- Mo_5 cluster on the clean m-WO3(001) surface, lowest-energy structure found, unreacted with the surface: r2SCAN+rVV10 (remark: this method missed its lab check; an atom lies within the surface; includes the cost of raising sunken adatoms to the surface; rests on an intact structure that is metastable against reacting with the surface) average adatom–adatom binding energy per atom of the cluster, isolated-adatom reference (positive = attractive) -0.32 eV
- α-quartz SiO2 in P3221, Mg on Si's site next to interstitial Li, charge -1, atom: Mg with 4 O at 1.86 to 1.95 Å, part of the defect: HSE06 ΔSCF on r2SCAN geometries (remark: such values missed their lab check, which had only other elements; the frozen core may make Mg's shifts 10 to 20% too large) ΔEB(Mg 2p) relative to Mg_Si (q = -2) 1.39 eV
- GaAlAs2 (space group P-4m2) with 12.5% of the Ga atoms replaced by Be (1.4×10²¹ cm⁻³), ordered alloy, periodically repeated neutral dopants, lattice constants fixed at the undoped r2SCAN values, no SOC: r2SCAN (remark: not checked against measurements) host-core-aligned shift of the valence band maximum (VBM) with doping 0.096 eV, spectral weight retained by the valence band edge 99 %, projection of the VBM state onto Be 1.2 %, EC(doped) − EC(undoped) with the host cores aligned 0.173 eV, spectral weight PKm(k) of the conduction band edge state 96 %, fraction of the conduction band edge state on beryllium 2.0 %
- HfN in Fm-3m, #225, interstitial C diffusion, C on the N site with that atom kicked out in the ground state, at the highest saddle point for 3D diffusion, where C has 4 N and 4 Hf neighbors: r2SCAN Bader charge on C -1.18 e, carbon atomic volume V from Bader partitioning 8.4 Å3
- C-type Y2O3, substitutional Ni impurity at the Y site (Ni_Y), on Y bonded to 6 O at 2.28 Å on average, magnetization 1 μB per cell at charge -2 and 0 μB per cell at charge -3, not the lowest-energy form at charge -3: HSE06 (remark: it has rearranged away from the named sites; a lower electronic state was found; one charge would lose its carrier to a band; the host also self-traps holes; such energies were too low in their lab check) vertical emission energy for radiative hole capture at charge state -3 4.27 eV
- gaseous AgS, name: silver monosulfide: G0W0@ωB97X-D3(BJ)//ωB97X-D3(BJ) (remark: not checked against measurements) EB of occupied level 1 (numbered from the HOMO, degenerate levels grouped) 8.3 eV, EB of occupied level 2 (numbered from the HOMO, degenerate levels grouped) 8.8 eV, EB of occupied level 3 (numbered from the HOMO, degenerate levels grouped) 9.2 eV, EB of occupied level 4 (numbered from the HOMO, degenerate levels grouped) 9.5 eV, EB of occupied level 5 (numbered from the HOMO, degenerate levels grouped) 10.0 eV, EB of occupied level 6 (numbered from the HOMO, degenerate levels grouped) 13.1 eV
- oxygen vacancy near the GeO2/Ge(001) interface, 0.6 Å into the amorphous GeO2 from interface 1, total charge 0, reaction: among the atoms of Ge-Ge + NH3, a step that breaks N-H and forms Ge-H: r2SCAN+rVV10 (remark: one path at one site in one model; an end point may not be fully relaxed; not checked against measurements) EFS relative to neutral site + NH3(g) -0.82 eV
- amorphous oxide of In and Ga in the atomic ratio 2:1, O atom (bonded to 4 In; 3.11 Å from the defect) at interstitial H (charge -1; as H on metal; nearest metals In at 1.8 Å, Ga at 2.5 Å, Ga at 2.8 Å, Ga at 2.9 Å and Ga at 3.0 Å): r2SCAN (remark: not checked against measurements; a learned potential made the glass; usually not the lowest form at this charge; includes a lasting rearrangement of the glass; without the cell's charged background, about 0.2 eV higher per unit of positive charge; with the core hole its sign may differ) initial-state contribution to the O 1s binding energy shift from the average over O atoms in the defect-free film 0.09 eV, initial-state O 1s core-level shift (CLS) from the same atom's binding energy in the pristine structure 0.20 eV
- splitting of surface-bound Si2H6 into 2 surface-bound SiH3 fragments on molybdenum(321) with a pre-existing fluorine coverage of 10.8 atoms per nm², A = 1.11 nm²: r2SCAN+rVV10//rev-vdW-DF2 (remark: the same calculation in rev-vdW-DF2 missed its lab check on clean surfaces' barriers; an adsorbate has partly split; an adsorbed state may be short-lived; it may split as it lands; the layer rearranges into a higher form than its reference, and a lower one may exist; the barrier may be too low, as DFT didn't follow the whole path) activation barrier relative to the adsorbed reactant 0.82 eV
- step MoCl4* + H* → MoCl3* + HCl* on Mo5Si3(110) with Si termination: RPBE//rev-vdW-DF2 (remark: a bond is so stretched that an adsorbate may be little more than its pieces; the barrier may be far too high, as the path may not begin at the reactant's lowest pose; the path may not begin at the reactant's pose; only an estimate, as no saddle converged; further bonds break past the saddle) transition-state energy relative to the separately adsorbed reactants 2.22 eV
- Al2O3 on the In-terminated (001) face of InP, O atom (bonded to 1 P at 1.70 Å and 2 Al at 1.93 to 1.94 Å; bonded to the added P; 0.9 Å into the amorphous Al2O3 from the interface) at P on In's site (charge 0; 0.4 Å into the InP from the interface) in a stack: HSE06 ΔSCF (remark: atoms' shifts narrowly missed their lab check; one small model of the interface; this charge may be bound only by the small cell) O 1s core-level shift with respect to the mean binding energy in the interior of a-Al2O3 without the defect 0.60 eV
- amorphous In-Ga-Zn-O (In:Ga:Zn = 1:1:4), Zn atom (bonded to 4 O; 2.30 Å from the defect) at an O vacancy holding one H (charge -1; as H on metal; the missing O was bonded to 1 In and 2 Zn; nearest metals Zn at 1.6 Å, Zn at 1.8 Å, In at 1.8 Å, Zn at 2.8 Å and In at 2.9 Å): r2SCAN (remark: such values missed their lab check; a learned potential made the glass; metals trap two of the electrons, and in HSE06 such forms are almost never as stable as charge +1) ⁶⁷Zn quadrupole coupling C_Q (eQV_zz/h) -30.6 MHz, electric-field-gradient (EFG) asymmetry η 0.61
- beta-Ga2O3 in C2/m, #12, substitutional N impurity at the O site adjacent to a substitutional Zn impurity at the Ga site (N_O–Zn_Ga), charge +2, spin 1, on the Ga site with 4 O at a mean 1.84 Å and the O site with 3 Ga at a mean 1.91 Å, about C1 symmetry, nucleus: Ga with 5 O at 1.89 to 2.05 Å, 3.05 Å from the atom with the most spin: r2SCAN on HSE06 geometries (remark: the ground state is unsure; the isotropic part lacks core polarization; in a test radical the isotropic part was over 25% off the all-electron value) A_iso(⁶⁹Ga) 9.84 MHz, anisotropic part (A∥ − a_iso)/2 of the ⁶⁹Ga hyperfine interaction 1.94 MHz
- reaction of [Sn(OH)6]²⁻ with C2H5NO2 in water to give [Sn(C2H4NO2)(OH)5]²⁻ and H2O, ligand, in any protonation state: glycinate: ωB97M-V/SMD//B3LYP-D4 with no outer waters (remark: not checked against measurements, and ωB97M-V/SMD's mean absolute error on binding constants is 9.3 log units) decadic logarithm of Keq at 25 °C 3.8, standard reaction free energy ΔG° at 25 °C -21.9 kJ/mol
- the gas-phase dissociative electron attachment e⁻ + LaCl3(NMe3) → LaCl3⁻ + NMe3: ωB97M-V//ωB97X-D3(BJ) (remark: not checked against measurements) 0 K thermochemical limit for the reaction 0.14 eV
- gas-phase dissociation LaH(NMe2)2 → La(NMe2)2 + H: PBE0-D3(BJ)//ωB97X-D3(BJ) (remark: not checked against measurements) energy required to break the bond at T = 0 K 2.78 eV
- interstitial In near the a-Al2O3/a-InGaZn4O7 interface, 4.5 Å into the amorphous Al2O3 from interface 2, bonded to 6 O at charge +3, bonded to 1 Al + 1 O at charge +1: HSE06 (remark: one site in one model; one charge is only metastable; this method missed its lab check; includes rebonding) vertical charge transition level above the VBM of amorphous InGaZn4O7 (charge +2 → +3) 1.15 eV, ionic relaxation energy in charge state +3 after a vertical transition from charge state +2 2.51 eV, mass-weighted distortion ΔQ (+3/+2) 10.2 amu^½ Å
- surface-hydroxylated m-ZrO2(-111) (4.5 OH_br/nm²), N atom (in C4H13N2Si; bonded to 2 C and Si, and to Zr of the surface) of the adsorbed product of the step O-H* + SiH(NMe2)3 → O-SiH(NMe2)2* + HNMe2, coverage = 0.75/nm2: r2SCAN ΔSCF on r2SCAN+rVV10 geometries (remark: not checked against measurements; the product may have lower forms) ΔEB(N 1s) relative to gas-phase 3DMAS (N bound to 2 C and Si) 0.03 eV, initial-state component of the N 1s chemical shift with respect to N with one Si and 2 C neighbours in tris(dimethylamino)silane vapour 1.35 eV, final-state effect in the N 1s core-level binding energy shift with respect to N coordinated to 2 C and Si in gas-phase 3DMAS -1.32 eV
- neodymium-doped ZrO2 in the polar Pca2_1 phase, Nd on 6.25% of cation sites with compensating V_O on 1.56% of O sites, (111) film, -2% biaxial strain, Zr30Nd2O63 SQS cell, homogeneous polarization switching via Pbcm with O crossing the cation planes: r2SCAN+rVV10 mean displacement of the anion sublattice relative to the cation sublattice 0.687 angstrom, average dynamical charge per anion along the switching path -2.02 e
- monolayer WSe2, one impact of a neutral 35 eV Ar atom, at normal incidence, trajectory 0.51 Å from the outermost Se and 1.48 Å from W lying 1.7 Å below the top, 0 K substrate, depths referenced to the uppermost host atom, positive downward, negative above it: r2SCAN molecular dynamics (remark: one trajectory, not a mean) nearest-neighbor distance of the projectile at t = 45.1 fs 2.16 angstrom, nearest-neighbor distance of the projectile at t = 55.9 fs 2.39 angstrom, nearest-neighbor distance of the projectile at t = 66.1 fs 2.89 angstrom, nearest-neighbor distance of the projectile at t = 75.8 fs 3.42 angstrom, nearest-neighbor distance of the projectile at t = 85.5 fs 3.94 angstrom
- non-crystalline SiBCN with 8 atom % H (represented by Si28B24N54C8H10), reaction Si-C + CH3OH → Si-OCH3 + H-C of one molecule with one Si-C bond, molecule in place ahead of cleavage of one typical 1.9 Å bond, between the attacked Si center with 3 N and 1 C ligands and a leaving C connected to 2 B and 2 Si at 99, 107 and 119 degrees to that bond: r2SCAN+rVV10 (remark: the glass is a bond-switching model; other bonds change too) q_Bader(attacked Si) 3.00 e, atoms-in-molecules (AIM) net charge of the leaving carbon -2.74 e, net atomic charge of the molecule's O from Bader analysis -1.33 e, QTAIM charge of the transferred H atom 0.61 e
- hydroxylated rutile SnO2(110), with 4.7 terminal OH and 4.7 bridging OH per nm², ordered monolayer of the silanetriol C6H8O3Si (O-H* + R-Si(OH)3 → O-Si(OH)2R* + H2O, R = phenyl): r2SCAN+rVV10 on rev-vdW-DF2 geometries (remark: not checked against measurements; sensitive to the slab's thickness; the silanes aren't cross-linked; a small difference, which magnifies errors; at one density or more, includes a rearrangement of the surface) ΔE_rxn per additional molecule for a coverage change from 3.11 to 4.66 nm⁻² (exothermic if negative) 0.0 eV
- cubic BN (F-43m) with Sn on 3.12% of the B sites (2.7×10²¹ cm⁻³), periodic array of neutral dopants, at the undoped r2SCAN lattice, no spin-orbit coupling: LAK on r2SCAN geometries (remark: not checked against measurements) band velocity at EF normalised to the undoped value after correction for band folding by the dopant array 0.91, spectral weight retained by the unfolded band at EF 87 %, fraction of the band's weight on tin at the Fermi surface 10 %, fraction of the band on the replaced host atom prior to doping, at the Fermi surface 2.0 %
- amorphous In-Ga oxide (In:Ga = 1:2), O atom (bonded to 1 In and 2 Ga; to 3 Ga without the defect; 1.69 Å from the defect) at an O vacancy with one H 4.3 Å away (charge +1; as H on metal; the missing O was bonded to 1 In and 2 Ga; the metals nearest to the vacant site are Ga at 1.9 Å, In at 2.0 Å, Ga at 2.3 Å, In at 2.9 Å and Ga at 3.5 Å): r2SCAN (remark: not checked against measurements; a learned potential made the glass; without the cell's charged background, about 0.2 eV higher per unit of positive charge; with the core hole its sign may differ) initial-state contribution to the O 1s binding energy shift from the average over O atoms in the defect-free film 0.44 eV, initial-state O 1s core-level shift (CLS) from the same atom's binding energy in the pristine structure 0.54 eV
- Au in Fm-3m, Nb on Au's site next to a vacancy of Au, in the lowest form on its migration path: PBEsol (remark: this method missed its lab check) trace of the relaxation volume tensor -6.6 Å3
- ordered Hf0.5Zr0.5O2 in Cmmm, #65, substitutional Y impurity at the Zr site (Y_Zr): HSE06 (remark: a lower state may be missing; the host's gap may be too narrow; not checked against measurements) E(1+/1-) - E_VBM 0.40 eV
- adsorbate-free Ag(111) surface, ordered monolayer of the alkyne C8H6 (R-C≡CH → RCC* + ½ H2, R = phenyl), molecular coverage 3.47 nm⁻², 1 per periodic cell: optB88-vdW on rev-vdW-DF2 geometries (remark: this kind of calculation missed its lab check; such changes were mostly too negative; noisy by about 0.05 eV) work function change upon coating -1.16 eV
- VN in P-6m2, Nb on V's site: r2SCAN Bader charge on Nb 1.80 e, atomic magnetic moment of niobium 0 Bohr magnetons, trace of the relaxation volume tensor 5.4 Å3, shortest niobium-nitrogen distance 2.11 angstrom, shortest niobium-vanadium distance 2.67 angstrom
- cleavage of surface-bound SiI into adsorbed I and Si atoms on the Co/Si-terminated (110) facet of CoSi2: RPBE//rev-vdW-DF2 activation barrier relative to the adsorbed reactant 0.72 eV
- ordered Ga0.75Al0.25P in P-43m, #215, substitutional Pt impurity at the Al site (Pt_Al), ordered alloy: r2SCAN (remark: this charge state isn't settled) nearest-neighbor Pt-P distance (charge state +1) 2.30 angstrom, displacement of Pt from the lattice site in charge state +1 0.19 angstrom, nearest-neighbor Pt-P distance (charge state 0) 2.31 angstrom, displacement of Pt from the lattice site in charge state 0 0.17 angstrom, nearest-neighbor Pt-P distance (charge state -1) 2.32 angstrom, displacement of Pt from the lattice site in charge state -1 0.01 angstrom
- ferroelectric LiTaO3 in R3c, #161, substitutional Pb impurity at the Li site (Pb_Li): r2SCAN nearest-neighbor Pb-O distance (charge state +3) 2.09 angstrom, displacement of Pb from the lattice site in charge state +3 0.10 angstrom, nearest-neighbor Pb-O distance (charge state +1) 2.30 angstrom, displacement of Pb from the lattice site in charge state +1 0.44 angstrom
- β-phase Si3N4(0001) with surface group densities of 6.0 nm⁻² (NH2) and 6.0 nm⁻² (NH), reaction N-SiH2Cl* + NH3 → N-SiH2(NH2)* + HCl (co-reactant's ligand exchange; following N-H* + SiH2Cl2 → N-SiH2Cl* + HCl; the grafted Si is bonded to one NH of the surface), surface supercell of 1.50 nm²: ωB97M-V//r2SCAN+rVV10 with a CCSD(T) cluster correction (remark: r2SCAN+rVV10 missed its lab check on barriers) activation barrier, largest rise from a minimum to a saddle 0.57 eV, apparent barrier referenced to separated reactants 0.29 eV